{"compound": "bare Cu(111)", "system": "band of the antisymmetric Si-C stretch of CH3 bonded to Si (mixed with the rock of CH3 bonded to Si; 2 modes per cell) at the reacting site after the step SiMe3(NMe2) → SiMe3* + NMe2*, 0.9 nm² cell", "method": "PBEsol", "remark": "such values missed their lab check in r2SCAN+rVV10; the product may have lower forms", "harmonic wavenumber (intensity-weighted mean) [cm-1]": 652}